DFT results

## the reaction CH2C(C)C* + O* → CHC(C)C* + OH* on Ru(10-15)
harmonic transition-state theory on optB88-vdW//rev-vdW-DF2 results
remark: the same calculation in rev-vdW-DF2 missed its lab check on barriers
log10 of the forward rate coefficient in s⁻¹ per surface site at 200 °C, for unit coverages of the reactants: -7.9
log10 of the forward rate coefficient in s⁻¹ per surface site at 300 °C, for unit coverages of the reactants: -4.2
log10 of the forward rate coefficient in s⁻¹ per surface site at 400 °C, for unit coverages of the reactants: -1.7
log10 of the site-normalized backward rate constant in s⁻¹ at unit coverages, 300 °C: 4.2

## CH2CCH(a) → CHCCH(a) + H(a) on the Mo(110) facet
harmonic transition-state theory on RPBE//rev-vdW-DF2 results
log10 of the forward rate constant in s⁻¹ at 200 °C: 5.4
log10 of the forward rate constant in s⁻¹ at 300 °C: 6.7
log10 of the forward rate constant in s⁻¹ at 400 °C: 7.6
log10 of the site-normalized backward rate constant in s⁻¹ at unit coverages, 300 °C: 4.3

## N-N bond scission in adsorbed N2 to give 2 N* on Rh(111) precovered by 6.0 N nm⁻², in-plane cell area 1.01 nm²
harmonic transition-state theory on optB88-vdW//rev-vdW-DF2 results
remark: the same calculation in rev-vdW-DF2 missed its lab check on clean surfaces' barriers; the layer has a lower arrangement that the search missed
log10 of the forward rate constant in s⁻¹ at 200 °C: -21.1
log10 of the forward rate constant in s⁻¹ at 300 °C: -15.4
log10 of the forward rate constant in s⁻¹ at 400 °C: -11.4
log10 of the reactive uptake coefficient at 300 °C, excluding site blocking by the layer: -26.2